Within r2SCAN+rVV10, RbBaTaS4 (P21/m) is found to have a ΔE_hull of 22 meV atom⁻¹, a cohesive energy Ec of 5.10 eV atom⁻¹, a volumetric mass density of 4.10 g/cm3 and a formation energy with SOC of -1.712 eV atom⁻¹.
SnRaK2Te4 (#121) was studied in r2SCAN+rVV10 shifted to the HSE06 gap, where its refractive index in the long-wavelength limit equals 2.53, its high-frequency dielectric constant equals 6.38, its n(589 nm) equals 2.95, its long-wavelength birefringence equals 0.026, its double refraction for 589 nm light equals 0.004 and its direct absorption onset at α = 1 μm⁻¹ equals 2.29 eV.
Cu12Mo3O36S5 (#6) was studied in DFT (r2SCAN), where its volume per atom equals 12.0 A^3/atom.
NaCrSnS4 (Pm) was studied in DFT (r2SCAN), where its AFM–PM transition temperature TN equals 68 K, its MFA critical temperature Tc equals 163 K, its θCW equals 4.4 K, its bandwidth of spin-wave excitations equals 46 meV and its maximum spin-wave velocity equals 13 km/s.
Within r2SCAN+SOC, C14H13NO4S (#4) is found to have a magnitude of the valence-band spin splitting of 0.00 meV and a conduction-electron spin splitting of 0.00 meV.
GaFeLa3S7 (#173) was studied in DFT (r2SCAN), where its principal component of the electric field gradient at the lanthanum site equals 11.2 ×10²¹ V/m², its La quadrupolar asymmetry parameter ηQ equals 0.79, its La quadrupolar coupling constant CQ (absolute value) equals 55.9 MHz, its highest pure quadrupole resonance frequency of lanthanum equals 11.2 MHz, its principal component of the electric field gradient at the iron site equals 15.5 ×10²¹ V/m² and its Fe quadrupolar asymmetry parameter ηQ equals 0.10.
Nb2VFe3 (P63/mmc) was studied in DFT (r2SCAN), where its interband contribution to ε2 at 3 eV equals 21 and its interband contribution to ε2 at 5 eV equals 9.9.
Within r2SCAN+rVV10, Y2ScTe3 (Immm) is found to have a plasma frequency of 4.78 eV, a r.m.s. Fermi speed of 6.40 ×10⁵ m/s, a product of resistivity and mean free path of 14.4 ×10⁻¹⁶ Ω m², a minimum unscreened plasma frequency of 4.04 eV, a largest principal plasma frequency of 5.36 eV and a ρλ along the most favorable axis of 11.8 ×10⁻¹⁶ Ω m².